Computed values

tetragonal RhCd3Cu4 intermetallic in No. 139; MACE-MPA-0 (machine-learned potential); lowest zone-centre optic mode frequency (negative when imaginary): 66.95 cm-1